1. m-HfO$_2$ (001) slab in vacuum (P21/c, 6 cation layers), 2×1 cell, bare, doped with 2 Gd for Hf and 1 O vacancy per 53 Å² cell, dopants in the outermost cation layer: r2SCAN+rVV10 (remark: this method missed its lab check; includes a lasting rearrangement of the host; the doped film is only metastable with the dopants in the middle) energy change on dopant segregation from the film center (negative if energetically preferred) -1.208 eV per Gd